Formula; Case; Functional; Ge-Si bond length of the newly formed bond in the product [Å]
Si(111) surface with H termination; "reaction GeCl4(g) + H* → GeCl3* + HCl(g) (exchange with a surface group; the two bonds swap partners) at a surface Si atom, periodic surface cell, 1.15 nm²"; r2SCAN+rVV10; 2.42